First-principles data

| Crystal | Symmetry | Theory | Remark | Formation enthalpy [eV per atom] |
|---|---|---|---|---|
| BaCa2Mg6Sb6 | P-31m, trigonal | DFT-PBEsol | - | -0.7 |
| Ca2MgCdO4 | Cmmm, orthorhombic | DFT-PBEsol | - | -2.4 |
| CaIn2P2 | R-3m, rhombohedral | PET-OMat-S (machine-learned potential) | - | -0.6 |
| Y4ScInN6 | Pm, monoclinic | DFT-PBEsol | - | -1.5 |
| Ti3MgN2 | P63/mmc, hexagonal | DFT (r2SCAN) | - | -1.3 |
| MoV2S6 | R-3, rhombohedral | r2SCAN-L | doubtful: it includes the strain energy of another functional's geometry | -0.9 |
| HfV2Pd2 | Cmcm | DFT-PBEsol | - | -0.3 |
| Pb2Sn2Te3Se | Cm, monoclinic | hybrid DFT (HSE06) | - | -0.4 |
| Sc6Al2BO | Fm-3m, cubic | DFT (r2SCAN) | - | -1.1 |
| Cs2K2OI2 | I4/mmm, tetragonal | DFT-PBEsol | - | -1.5 |
| Mg7Sb | P-6m2, hexagonal | OFR2 | - | -0.1 |
| InPbTe | R-3m, rhombohedral | r2SCAN+rVV10 | - | -0.1 |
| NbRuCu4 | F-43m | hybrid DFT (HSE06) | - | 0.0 |
| C2GeSi5 | P3m1, trigonal | DFT (LDA) | - | 0.3 |
| BaCaPdGa | R3m, rhombohedral | hybrid DFT (HSE06) | doubtful: it includes the strain energy of another functional's geometry | -0.6 |
| Pb7SnS8 | Fm-3m, cubic | DFT (r2SCAN) | - | -0.7 |
| W2IrCo | Pmmm, orthorhombic | DFT (r2SCAN) | - | 0.0 |
| RuPt4 | R-3m | MACE-MPA-0 (machine-learned potential) | - | 0.0 |
| Ca6Mg2N | Fm-3m, cubic | DFT (LDA) | - | -0.4 |
| LaHTeS | Pm | DFT (r2SCAN) | - | -1.3 |
| MnCo2FeN | P4/mmm | hybrid DFT (HSE06) | doubtful: it includes the strain energy of another functional's geometry | -0.2 |
| Ca2Ga4Se3S5 | Pm, monoclinic | DFT (r2SCAN) | - | -1.3 |
| In4PBiSb2 | R3m, rhombohedral | LAK | doubtful: it includes the strain energy of another functional's geometry | -0.2 |
| Nb2GaC | R3m | OFR2 | - | -0.6 |
| Ba2HfS4 | I4/mmm | DFT (LDA) | - | -2.2 |
| Ti3HfAl2C2 | P3m1, trigonal | vdW-DF-cx | - | -0.7 |
| CsAuTeSe2 | C2/c, monoclinic | DFT (r2SCAN) | - | -0.6 |
| Pb2Zn2SSe3 | R3m, rhombohedral | DFT (r2SCAN) | - | -0.6 |
| BeZn3S2Te2 | Amm2, orthorhombic | PET-OMat-S+D3(BJ) (machine-learned potential) | - | -0.6 |
| Mo2RuNi | Pmm2, orthorhombic | DFT (r2SCAN) | - | 0.1 |
| Sc4NbV3Si4 | I-42m, tetragonal | DFT-PBEsol | - | -0.7 |
| ScZrTe | P4/nmm, tetragonal | mBEEF | - | -0.8 |